Calculated properties

## gaseous Al2(NMe2)4(Me)2, from the crystal with space group P21/c, 4 formula units per primitive cell, hypothetical packing copied from the Ga analogue, an ordered model of a disordered crystal
rev-vdW-DF2 results
dipole moment: 0.42 D
mean Al-N bond length: 1.930 Å
mean Al-C bond length: 1.974 Å

## polar orthorhombic (space group No. 29) Hf0.5Zr0.5O2 co-substituted with La (6.25% of cation sites) and Sc (6.25% of cation sites) plus compensating O-site vacancies (3.12% of O sites), cell and ions relaxed to zero stress, single Hf14Zr14La2Sc2O62 SQS cell
r²SCAN+rVV10 results
remark: the polar phase is strongly distorted
density: 7.815 g/cm³
effective polar phonon frequency: 279 cm-1